We ran DFT-HSE06 on a nickel-on-platinum substitution (site 1 of 4) in In₃Pt₇ (P-1) (1 in every 21 substituted) (remark: doubtful: it includes the strain energy of another functional's geometry) and found that its substitution energy E_sub is 0.6 eV.
When a chromium-on-titanium substitution in Heusler AlCo₂Ti (Fm-3m) (1 in every 8 substituted) is calculated with MS0 (remark: doubtful: it includes the strain energy of another functional's geometry), the substitution energy E_sub is 1.6 eV.
When a tin-on-indium substitution in InAg₂Mg₈ (Imm2) (1 in every 4 substituted) is calculated with DFT-r2SCAN, the substitution energy E_sub is 0.0 eV.
We ran AM05 on an arsenic-on-phosphorus substitution in ZnPd₅P (P4/mmm) (1 in every 4 substituted) (remark: doubtful: it includes the strain energy of another functional's geometry) and found that its substitution energy E_sub is 0.8 eV.